First-principles data

Task: estimate the r2SCAN+rVV10 result for a top Ga atom (originally bonded to 3 O) carrying 2 acac (the surface has 2 H on its O atoms) on clean (010) facet of β-Ga2O3 (surface unit cell of 1.37 nm²) (remark: a state may be metastable; crowded by its periodic images; the surface is metastable, as it has a lower form).
Answer: Bader charge of the Ga atom 2.05 e, total Bader charge of the ligands -1.35 e, outward displacement of the Ga atom 1.76 Å, length of the Ga atom's shortest bond to the surface 1.90 Å and number of the Ga atom's remaining bonds to the surface 2